Simulation summary

KNiGa2(PO4)3·2H2O(001) (#15) (top layer O, then half a plane of H and OH) was studied in r²SCAN+U, where its Ni magnetic moment (topmost sites, within atomic spheres) equals 1.68 μB. Within DFT-HSE06, hydrogen in an interstitial position in Sr<sub>3</sub>GeO<sub>5</sub> (P4/ncc) is found to have a (+/−) CTL above the VBM of 3.62 eV and a (+/−) CTL below the CBM of 1.01 eV.